Compound & Space group & System & Functional & Result \\
\hline
Ge$_2$Pd$_7$Si$_2$ & P3m1, #156 & - & r²SCAN & volume 16.0 Å^3/atom \\
Ge$_2$IN & - & isolated sheet & PW91 & IP 5.21 eV \\